Computed values

PBEsol gives Rb2KTlCl4 (P2/m) a static k value of 8.0. mBEEF gives Ti<sub>4</sub>InSiN<sub>2</sub> (P-6m2) a mean atomic volume of 13.2 Å³ per atom. r²SCAN gives Pd<sub>2</sub>Ag<sub>3</sub> (C2/m) a formation enthalpy of -0.08 eV/atom. r²SCAN predicts that ZrCo<sub>2</sub>P<sub>2</sub> (P-3m1) (at 1.5 GPa) has a unit-cell edge length a of 3.634 angstrom, a unit-cell edge length c of 6.034 angstrom, a volumetric mass density of 6.522 g/cm^3, an average nearest-neighbor distance ⟨d<sub>NN</sub>⟩ of 2.268 angstrom, a shortest Co–neighbor distance in the first coordination shell of 2.167 angstrom and a maximum distance from Co to its first-shell neighbors of 2.185 angstrom. DD-RSH-CAM gives ordered GaSe<sub>0.75</sub>S<sub>1.25</sub> (P1) ((001) in-plane biaxial strain of +1.2%) a computed minimum direct band gap of 2.233 eV. HSE06 gives K<sub>2</sub>NaBr<sub>3</sub> (Immm) a highest zone-center phonon frequency of the computed cell of 135.3 1/cm. PBEsol predicts that RhBiSe (P2<sub>1</sub>3) has a formation enthalpy of -0.44 eV/atom. r²SCAN gives CdZn3Se3Te (Pmm2) (+1.2% uniaxial strain along [010]) a lowest zone-centre optic mode frequency (negative when imaginary) of 45.93 1/cm. HSE06+D3(BJ) gives Ca<sub>2</sub>CdBr<sub>6</sub> (C2/m) a CBM effective mass of 0.38 mₑ. HSE12 gives CuAlSiSe<sub>4</sub> (I-4) a θ<sub>D</sub> from the mean sound velocity of 293.8 K. PBEsol predicts that AgCuAl<sub>2</sub>S<sub>4</sub> (I-42m) has a direction-averaged hole mass m<sub>h</sub> (harmonic mean) of 0.542 mₑ, a Hill-averaged shear modulus G<sub>H</sub> of 26.95 GPa, a Hill-averaged Young's modulus of 73.17 GPa, an elastic tensor component C<sub>11</sub> of 109.5 GPa and an elastic tensor component C<sub>12</sub> of 77.96 GPa. vdW-DF3-opt2 predicts that Cs2PdH2 (I4/mmm) has a mean atomic volume of 25.8 Å³ per atom. PET-OMAD-S (machine-learned potential) gives alpha-Al<sub>4</sub>SiC<sub>4</sub> a lowest zone-centre optic mode frequency (negative when imaginary) of 78.81 1/cm. EAM (force field) predicts that Pd<sub>3</sub>FeAg<sub>2</sub> (P4/mmm) (remark: doubtful: it relaxed to a cell whose proportions differ from the given one's by over 8%) has a bulk elastic modulus of 150 GPa. r²SCAN predicts that GaAl<sub>2</sub>As<sub>3</sub> (I-4m2) ((110) in-plane biaxial strain of +2.4%) has a mean atomic volume of 23.4 Å³ per atom. HSE06 predicts that TaCuSi<sub>2</sub> (P4/nmm) (at the lattice parameters of HfCuSi<sub>2</sub>) has a computed energy band gap of 0.00 eV.